Simulation summary

According to DFT-PBEsol, neutral antisite Hg on the Te sublattice (site 3 of 4) in Hg2ZnSTe2 [Cm, #8] (36-atom cell, chemical potentials of the pure elements) has a formation enthalpy of 1.20 eV.